V2CoPt3 (Cmmm); DFT (r2SCAN); N_3d(EF) of V in states/(eV·V atom) 1.03; N_3d(EF) of Co in states/(eV·Co atom) 0.99; N_5d(EF) of Pt in states/(eV·Pt atom) 0.28
Pd4Cu3Zn2 (P-3m1); DFT (r2SCAN); N_4d(EF) of Pd in states/(eV·Pd atom) 0.20; N_3d(EF) of Cu in states/(eV·Cu atom) 0.13; N_3d(EF) of Zn in states/(eV·Zn atom) 0.009
MnScInS4 (Imma); DFT (r2SCAN); N_3d(EF) of Mn in states/(eV·Mn atom) 0.019; N_3d(EF) of Sc in states/(eV·Sc atom) 0.005; N_5s(EF) of In in states/(eV·In atom) 0.002; N_5p(EF) of In in states/(eV·In atom) 0.00; N_3p(EF) of S in states/(eV·S atom) 0.008
LaPtSi2 (Cmcm); DFT (r2SCAN); N_5d(EF) of La in states/(eV·La atom) 0.43; N_4f(EF) of La in states/(eV·La atom) 0.085; N_5d(EF) of Pt in states/(eV·Pt atom) 0.17; N_3p(EF) of Si in states/(eV·Si atom) 0.23
PdGe2 (Fm-3m); DFT (r2SCAN); N_4d(EF) of Pd in states/(eV·Pd atom) 0.22; N_4s(EF) of Ge in states/(eV·Ge atom) 0.092; N_4p(EF) of Ge in states/(eV·Ge atom) 0.29
MnAlCr4S8 (F-43m); DFT (r2SCAN); N_3d(EF) of Mn in states/(eV·Mn atom) 0.52; N_3p(EF) of Al in states/(eV·Al atom) 0.18; N_3d(EF) of Cr in states/(eV·Cr atom) 0.64; N_3p(EF) of S in states/(eV·S atom) 0.12
SrAu2Al (Pnma); DFT (r2SCAN); N_4d(EF) of Sr in states/(eV·Sr atom) 0.39; N_5d(EF) of Au in states/(eV·Au atom) 0.066; N_3p(EF) of Al in states/(eV·Al atom) 0.56
TaNb4Si3 (I4/mcm); DFT (r2SCAN); N_5d(EF) of Ta in states/(eV·Ta atom) 0.39; N_4d(EF) of Nb in states/(eV·Nb atom) 0.61; N_3p(EF) of Si in states/(eV·Si atom) 0.11
YSc2ZrN4 (R3m); DFT (r2SCAN); N_4d(EF) of Y in states/(eV·Y atom) 0.21; N_3d(EF) of Sc in states/(eV·Sc atom) 0.17; N_4d(EF) of Zr in states/(eV·Zr atom) 0.40; N_2p(EF) of N in states/(eV·N atom) 0.055
Y2RuIr (Fm-3m); DFT (r2SCAN); N_4d(EF) of Y in states/(eV·Y atom) 0.31; N_4d(EF) of Ru in states/(eV·Ru atom) 0.48; N_5d(EF) of Ir in states/(eV·Ir atom) 0.25
Y9Mg4Ir (P6_3/mmc); DFT (r2SCAN); N_4d(EF) of Y in states/(eV·Y atom) 0.82; N_5d(EF) of Ir in states/(eV·Ir atom) 0.14
Sc3PdAl12 (P4/mmm); DFT (r2SCAN); N_3d(EF) of Sc in states/(eV·Sc atom) 0.51; N_4d(EF) of Pd in states/(eV·Pd atom) 0.17; N_3p(EF) of Al in states/(eV·Al atom) 0.16